First-principles data

1. SnSeS (P21/c), temperature: 300, mass of: Sn, mass: 72.6: Boltzmann equation in r2SCAN+rVV10, with Sn's mass set to 72.6 share of κ_lat due to interband phonon tunnelling at room temperature (r2SCAN, Boltzmann equation, mass substitution on one element) 5.51 %, four-phonon contribution to the total scattering rate of heat-carrying phonons at room temperature with one element's mass modified (BTE, r2SCAN) 17.3 %, mean free path above which phonons carry half of the heat at room temperature (Boltzmann transport equation, r²SCAN, altered mass for one element) 17.2 nm, r2SCAN phonon thermal conductivity in the a direction at room temperature from Boltzmann transport theory with one element's mass artificially altered 0.83 W/m·K, b-axis lattice thermal conductivity at room temperature (BTE, r2SCAN) with the atomic mass of one element changed 1.17 W/m·K, lattice thermal conductivity along the c axis at room temperature (BTE, r2SCAN, one element's mass modified) 1.97 W/m·K